First-principles data

Mo(N(CH3)2)4 adsorbed on Si-terminated hexagonal MoSi2(10-11); rev-vdW-DF2; shortest bond from adsorbate Mo to surface Si: 2.56 Å; shortest bond from adsorbate N to surface Si: 1.83 Å; longest Mo-N bond length within the adsorbate: 2.42 Å; longest C-N bond length within the adsorbate: 1.49 Å